Simulation summary

## Ba2Y3Si2O8F5 (Pba2)
r2SCAN results
rigidity modulus: 45.5 GPa
modulus of elasticity in tension: 118 GPa
Poisson ratio (ν): 0.30
volumetric mass density: 4.77 g/cm^3
bulk modulus (K): 95.0 GPa
universal elastic anisotropy index: 0.26

## TaRuIrZn (F4̄3m)
r2SCAN results
rigidity modulus: 127 GPa
modulus of elasticity in tension: 328 GPa
Poisson ratio (ν): 0.29
volumetric mass density: 15.3 g/cm^3
bulk modulus (K): 266 GPa
universal elastic anisotropy index: 0.19

## Ca₂CoZrO₆ (P2₁/c)
r2SCAN+U results
rigidity modulus: 90.6 GPa
modulus of elasticity in tension: 232 GPa
Poisson ratio (ν): 0.28
volumetric mass density: 4.75 g/cm^3
bulk modulus (K): 179 GPa
universal elastic anisotropy index: 0.09

## Cu₂Mg(PO₄)₂ (P1)
r2SCAN results
rigidity modulus: 50.1 GPa
modulus of elasticity in tension: 127 GPa
Poisson ratio (ν): 0.27
volumetric mass density: 3.98 g/cm^3
bulk modulus (K): 83.2 GPa
universal elastic anisotropy index: 1.4

## KLaGeS₄ (P2₁)
r2SCAN+rVV10 results
rigidity modulus: 14.8 GPa
modulus of elasticity in tension: 37.0 GPa
Poisson ratio (ν): 0.25
volumetric mass density: 3.43 g/cm^3
bulk modulus (K): 24.2 GPa
universal elastic anisotropy index: 0.68

## Ca3Mg2Cu2Sb4 (P-3m1)
r2SCAN+rVV10 results
rigidity modulus: 35.8 GPa
modulus of elasticity in tension: 87.5 GPa
Poisson ratio (ν): 0.22
volumetric mass density: 4.71 g/cm^3
bulk modulus (K): 50.9 GPa
universal elastic anisotropy index: 0.20

## Pd₂PtAu (R3̄m)
r2SCAN results
rigidity modulus: 49.6 GPa
modulus of elasticity in tension: 137 GPa
Poisson ratio (ν): 0.38
volumetric mass density: 16.1 g/cm^3
bulk modulus (K): 193 GPa
universal elastic anisotropy index: 0.84

## CuCr₄O₁₂ (C2)
r2SCAN+U results
rigidity modulus: 17.6 GPa
modulus of elasticity in tension: 45.1 GPa
Poisson ratio (ν): 0.28
volumetric mass density: 3.30 g/cm^3
bulk modulus (K): 33.1 GPa
universal elastic anisotropy index: 0.68

## CaYAgS₃ (C2/m)
r2SCAN results
rigidity modulus: 29.4 GPa
modulus of elasticity in tension: 76.7 GPa
Poisson ratio (ν): 0.31
volumetric mass density: 4.17 g/cm^3
bulk modulus (K): 65.8 GPa
universal elastic anisotropy index: 0.30

## Nb₅Al₃ (I4/mcm)
r2SCAN results
rigidity modulus: 66.3 GPa
modulus of elasticity in tension: 175 GPa
Poisson ratio (ν): 0.32
volumetric mass density: 6.58 g/cm^3
bulk modulus (K): 164 GPa
universal elastic anisotropy index: 1.6

## CaFeAl11 (C2/m)
r2SCAN results
rigidity modulus: 44.4 GPa
modulus of elasticity in tension: 113 GPa
Poisson ratio (ν): 0.27
volumetric mass density: 3.01 g/cm^3
bulk modulus (K): 81.1 GPa
universal elastic anisotropy index: 0.26

## TaNb₁₄Pt (Cmmm)
r2SCAN results
rigidity modulus: 40.8 GPa
modulus of elasticity in tension: 114 GPa
Poisson ratio (ν): 0.40
volumetric mass density: 9.81 g/cm^3
bulk modulus (K): 185 GPa
universal elastic anisotropy index: 0.89

## Ba₂Ag₃AuGa₄ (P4̄m2)
r2SCAN results
rigidity modulus: 15.2 GPa
modulus of elasticity in tension: 41.8 GPa
Poisson ratio (ν): 0.38
volumetric mass density: 7.63 g/cm^3
bulk modulus (K): 56.3 GPa
universal elastic anisotropy index: 2.3

## Ba₂SrSnSe₄ (P2/m)
r2SCAN+rVV10 results
rigidity modulus: 24.9 GPa
modulus of elasticity in tension: 63.1 GPa
Poisson ratio (ν): 0.27
volumetric mass density: 5.11 g/cm^3
bulk modulus (K): 45.1 GPa
universal elastic anisotropy index: 1.5

## MgSn(AsO₄)₂ (C2/m)
r2SCAN results
rigidity modulus: 52.9 GPa
modulus of elasticity in tension: 130 GPa
Poisson ratio (ν): 0.22
volumetric mass density: 4.75 g/cm^3
bulk modulus (K): 69.8 GPa
universal elastic anisotropy index: 0.91

## Sn₄SbAs₂ (I4̄2m)
r2SCAN+rVV10 results
rigidity modulus: 7.0 GPa
modulus of elasticity in tension: 19.7 GPa
Poisson ratio (ν): 0.42
volumetric mass density: 5.95 g/cm^3
bulk modulus (K): 37.5 GPa
universal elastic anisotropy index: 3.2